Calculated properties

formula; space group; case; theory; remark; result
Nb₄Mo intermetallic; I4/m; -1% (001) biaxial strain; PET-OMAD-S (machine-learned potential); without LO-TO splitting; top zone-centre optical mode 216 1/cm
Li₂AgAsS₄; I-42m; +4.5% (100) biaxial strain, out-of-plane dimension fixed; DFT-r2SCAN; -; static k value 8.4
titanium niobium aluminum carbide (TiNb₂AlC₃); R3m; -; MACE-MPA-0 (machine-learned potential); -; ΔEf -0.30 eV/atom
CaTlO₆I; P312; -; DFT (LDA); -; "mean clamped-ion dielectric constant 3.984; directionally averaged long-wavelength refractive index 1.996"